At the PET-OMat-S (machine-learned potential) level, the (010) surface of AgCuO2 (P21/c) (6.5 Å film) shows a γ_surf of 1.04 J/m2.